With HLE17, we obtain for tetragonal Mn2FeAl3 (No. 123) a total magnetic moment per atom of 1.35 μB/atom.
With PBEsol, we obtain for the (110) surface of Mn2FePtNi2 (P4mm) (7.7 Å film) a total magnetic moment per atom of 2.01 μB/atom.
With BLYP, we obtain for a slab cut parallel to the (10-10) plane of Fe3Sn (ca. 9 Å thick, outermost tin exchanged for lead) a total magnetic moment per atom of 1.71 μB/atom.
With PBEsol, we obtain for rhombohedral Ta7Fe6 (No. 166) a total magnetic moment per atom of 0.51 μB/atom.
Calculations on trigonal FeCo2 (10-10) (No. 164) (10.2-Å-thick slab) with LDA yield a total magnetic moment per atom of 2.01 μB/atom.
Calculations on Ag2CrO2 (P-3m1) with HSE06 yield a total magnetic moment per atom of 0.58 μB/atom.
Calculations on copper molybdate-III with v2-sregTM (remark: not the ground state) yield a total magnetic moment per atom of 0.17 μB/atom.
Calculations on orthorhombic V5MnRu6 (010) (No. 65) (18.9-Å-thick slab) with PBEsol (remark: not the ground state) yield a total magnetic moment per atom of 0.35 μB/atom.